Simulation summary

Calculations on Br1 Cs2 F1 (R3̄m) with DD-RSH-CAM yield a computed smallest direct gap of 7.650 eV.
With DSH, we obtain for Br2 Ca1 Cd1 (R3̄m) a computed smallest direct gap of 3.236 eV.